r2SCAN predicts that a (110) slab of C49-titanium disilicide (6.8 Å film) has a vacuum work function of 3.3 eV. In experiments on TiSi2 (Fddd), the work function is 3.95 eV.

BEEF-vdW gives a (001) slab of AgAu2 (I4/mmm) (18.4 Å film) a vacuum work function of 5.2 eV.

SOGGA gives a (10-10) slab of Ir2Ti3Ge3 (P-62m) (18.3 Å film) a vacuum work function of 4.6 eV.

PBEsol predicts that a (100) slab of RuMg3 (I4/mmm) (8.2 Å film) has a vacuum work function of 3.6 eV.

N12 predicts that a (100) slab of Al2Au2Sr (P4/nmm) (4.4 Å film) has a vacuum work function of 3.0 eV.

PBEsol gives a (100) slab of Cu5Mg (C2/m) (11.6 Å film) a vacuum work function of 4.4 eV.

rev-vdW-DF2 predicts that a (010) slab of dinickel silicide (Pmmn) (3.8 Å film) has a vacuum work function of 5.1 eV. Measurements on Ni2Si (Pnma) find a work function of 4.94 eV.

HSE06 predicts that a (311) slab of fcc iridium (Fm-3m) (6.9 Å film) has a vacuum work function of 5.2 eV. In the lab, Ir (fcc, Fm-3m) shows a work function of 5.27 eV.

r2SCAN gives a (10-10) slab of Ru2Y (P6_3/mmc) (9.0 Å film) a vacuum work function of 3.1 eV.

BEEF-vdW gives Sb replacing Te (next to 2 Nb and 1 V) in a sheet of VNb3Te8 (4.17% Sb) (remark: not the ground state) a vacuum work function of 4.9 eV.

PBEsol gives Al replacing Mo in a sheet of molybdenum ditelluride (25% Al) (remark: doubtful) a vacuum work function of 4.7 eV.

r2SCAN predicts that the (010) surface of SrPd2Sb (Pnma) (10.6 Å film) has a vacuum work function of 3.6 eV.

r2SCAN predicts that a (10-10) slab of PtTi6Ge2 (P-62m) (6.2 Å film) has a vacuum work function of 4.1 eV.

r2SCAN predicts that a (110) slab of Heusler GaCo2Fe (4.0 Å film) has a vacuum work function of 4.6 eV.

PBEsol predicts that the (100) surface of La6CN2 (P-1) (10.7 Å film) has a vacuum work function of 2.4 eV.

LDA gives a sheet of MoTaS2Te2 (Pm) (2 layers) (remark: doubtful) a vacuum work function of 5.3 eV.

r2SCAN gives a (11-20) slab of AgIr3Sc4 (R-3m) (6.8 Å film) a vacuum work function of 3.9 eV.

PBEsol gives a (100) film of Ga3In (about 8 Å thick ({110} on the underlying tetragonal axes)) a vacuum work function of 4.2 eV.

HSE06 predicts that a (101) slab of Zr2MgAs2 (P4/mbm) (12.8 Å film) has a vacuum work function of 3.7 eV.

r2SCAN gives a (010) slab of Al5Co4Si (C2/m) (4.0 Å film) a vacuum work function of 4.6 eV.

LDA predicts that a sheet of VHf3S2Se6 (Cm) (1 layer) has a vacuum work function of 5.8 eV.

PBEsol predicts that a (100) slab of PtIr2Fe (I-4m2) (5.7 Å film) has a vacuum work function of 5.4 eV.

PBEsol predicts that a (010) slab of Fe2Ti4As3 (Amm2) (22.1 Å film) has a vacuum work function of 4.0 eV.

PBEsol predicts that a (010) film of Al2GaNiPd2Hf3 (about 12 Å thick ({10-10} on the underlying hexagonal axes), with Au for the outermost Pd) has a vacuum work function of 4.3 eV.

HSE06 predicts that a (11-20) slab of TaZr3C2N2 (R-3m) (4.8 Å film) has a vacuum work function of 3.2 eV.

SCAN+rVV10 predicts that a (100) film of Bi2AuSr (about 7 Å thick (on the ordered crystal's own axes)) has a vacuum work function of 3.6 eV.

HSE06 predicts that a (110) slab of CuAgCo (C2/m) (10.1 Å film) has a vacuum work function of 3.8 eV.

OFR2 gives the (001) surface of CoPTe (P21/c) (11.5 Å film) a vacuum work function of 4.7 eV.

mBEEF gives a (101) slab of MoSi2-type PdTi2 (I4/mmm) (5.9 Å film) a vacuum work function of 3.5 eV.

MS-PBEl gives a (11-20) slab of RuNb2 (P-3m1) (9.0 Å film) a vacuum work function of 4.3 eV.

r2SCAN+SOC gives a (001) slab of TcUC2 (Pnma) (16.4 Å film) a vacuum work function of 4.7 eV.

LDA predicts that a (11-20) slab of In5P3As2 (R-3m) (7.8 Å film) has a vacuum work function of 5.0 eV.